First-principles data

Calculations on GeSb4Se7 [P-3m1] with HSE06 with spin-orbit coupling yield a narrowing of HSE06's band gap by spin-orbit coupling of 0.15 eV and a band gap by HSE06 without spin-orbit coupling of 0.15 eV.
Calculations on Co10RuB3 [Fm-3m] with DFT (r2SCAN) yield a largest atomic moment of 1.66 μB, a magnetisation of 1.19 T, a size of the spin polarisation at Fermi level of 27 % and a lead of parallel spins over the best other order of 89.1 meV per magnetic atom.
With hybrid DFT (HSE06), we obtain for Ti2Na6O7 [P2/c] a calculated least direct gap of 5.11 eV.
Calculations on MnSrSeO6 [P312] with r²SCAN+U yield a bulk modulus of 118 GPa.
With DFT (r2SCAN), we obtain for CaRbPS4 [P2_1/m] a formation energy of -1.34 eV/atom.
With DFT (r2SCAN), we obtain for Pt3Co [Pm-3m] a shear modulus of 97 GPa and a Young's modulus of 257 GPa.
With DFT (r2SCAN), we obtain for Ta2Ti3B6 [Cmmm] a density of 8.41 g/cm³, an energy above competing phases of 11 meV/atom, a cohesive energy of 7.03 eV/atom and a states at Fermi level of 0.30 per eV per atom.
Calculations on BiAl2P (211) [I-42d] with r²SCAN+rVV10 yield a surface energy of 0.87 J/m2.
Calculations on Ni2PdP [I-4] with DFT (r2SCAN) yield a calculated band gap of 0.00 eV.
With DFT (r2SCAN), we obtain for pyrochlore Ir2La2O7 a volume of 13.1 Å³/atom.
With DFT (r2SCAN), we obtain for Co3NiCa4Si8O24 (001) [P1] a surface energy of 0.95 J/m2.
Calculations on c-Si (spin-paired calculation) with r²SCAN+rVV10 yield a bulk modulus of 98 GPa. In experiments on Si (Fd-3m), the bulk modulus is 98 GPa (isothermal).
Calculations on cotunnite-type BaF2 with the RPA on the bulk modulus (on r²SCAN's orbitals) yield a bulk modulus by the RPA of 58.5 GPa. In experiments on it, the bulk modulus is 79 GPa (PbCl2 type).
With PBEsol, harmonic, we obtain for InTi [P4/mmm] a lowest optical phonon at Γ (negative if imaginary) by PBEsol of 172 cm⁻¹, a highest phonon at Γ without the LO shift by PBEsol of 240 cm⁻¹, a lowest phonon among the waves that double the cell (negative if imaginary) by PBEsol of 92 cm⁻¹, a most imaginary phonon (negative, or 0 if there is none) by PBEsol of 0 cm⁻¹, a top of the phonon spectrum by PBEsol of 275 cm⁻¹ and a mean phonon frequency by PBEsol of 164 cm⁻¹.
With DFT (r2SCAN), we obtain for Nb5Ba2O9 [P4/mmm] a bulk modulus of 194 GPa.
With DFT (r2SCAN), we obtain for Al6Sr4O12Te sodalite a formation energy of -3.23 eV/atom.